DFT results

- La₅Ru₂Bi [I4/mcm, #140], (001) facet: r²SCAN E_surf 0.7 J/m^2
- paratellurite (tellurium dioxide), (112) facet: r²SCAN+rVV10 E_surf 0.7 J/m^2
- Fe2Co4AlGe [Amm2], (122) surface: r²SCAN E_surf 2.3 J/m^2
- Ni₅Si [Cmmm, #65], (001) facet: r²SCAN E_surf 2.5 J/m^2
- SbAsS₃ [Pnma, #62], (101) facet: r²SCAN+rVV10 E_surf 0.2 J/m^2
- ScCrS₃ [P6₃22, #182], (112̄0) facet: r²SCAN E_surf 0.8 J/m^2
- ScNiBe₂ [R3̄m, #166], (112̄6) facet, non-spin-polarized: r²SCAN E_surf 1.9 J/m^2
- MgAgIn₃Bi₄ [P4̄3m, #215], (110) facet: r²SCAN+rVV10 E_surf 0.4 J/m^2